First-principles data

Within optB88-vdW//r2SCAN+rVV10, the reaction Cl* + HfCp(NMe2)3 → NMe2* + Hf(C5H5)Cl(NMe2)2 (HfCp(NMe2)3 = (cyclopentadienyl)tris(dimethylamido)hafnium) on chlorinated monoclinic HfO2(-111), with 2.3 terminal Cl and 6.9 bridging Cl per nm² (1.31 nm² cell) (remark: not checked against measurements; includes the strain of a crowded layer) is found to have a reaction energy (from the separated reactants to the adsorbed products) of -0.91 eV, a reaction energy (from the separated reactants to the separated products) of 0.00 eV and a desorption energy of the gaseous product of 0.91 eV. The reaction [C6H6N]* + Ru(cymene)(chd) → [C6H6N]Ru(cymene)* + chd (Ru(cymene)(chd) = (1,3-cyclohexadiene)(p-cymene)ruthenium) at a full inhibitor layer of aniline (bound by aniline → C6H6N* + ½ H2; 4.5 per nm²), less one molecule per cell, on bare TiN(100) surface (simulation cell cross-section 1.78 nm²) was studied in rev-vdW-DF2//r2SCAN+rVV10 (remark: not checked against measurements), where its reaction energy (from the separated reactants to the separated products) equals 2.04 eV. Within ωB97M-V//r2SCAN+rVV10, the reaction O-H* + Ru(tmm)(CO)3 → O-Ru(CO)3(tmm·H)* (Ru(tmm)(CO)3 = tricarbonyl(trimethylenemethane)ruthenium) at a full inhibitor layer of octylphosphonic acid (bound by OctPO3H2 + OH* → PC8H18O3* + H2O; 4.1 per nm²), less one molecule per cell, on amorphous SiO2 with 4.1 OH/nm² (simulation cell cross-section 1.45 nm²) (remark: not checked against measurements; one patch of a glass that a learned potential made; the reference layer relaxed to a lower form; the slab has a lower form) is found to have a reaction energy (from the separated reactants to the adsorbed products) of 0.65 eV. The reaction [C4H9S]* + Hf(NO3)4 → NO3* + [C4H9S]Hf(NO3)3 at a full inhibitor layer of butanethiol (bound by BuSH → C4H9S* + ½ H2; 6.1 per nm²), less one molecule per cell, on clean W(110) (simulation cell cross-section 1.48 nm²) was studied in r2SCAN+rVV10 (remark: not checked against measurements; other bonds change too; the reference layer relaxed to a lower form), where its reaction energy (from the separated reactants to the separated products) equals -4.95 eV.